Simulation summary

Compound  Space group  Method  Remark  Enthalpy of mixing ΔH_mix from the P-62m end members Hf3Rh3Ni2B and Ti3Rh3Ni2B [meV/atom]
orthorhombic Hf2TiRh3Ni2B  Amm2  LDA (VWN)  doubtful: it includes the strain energy of another functional's geometry  13.46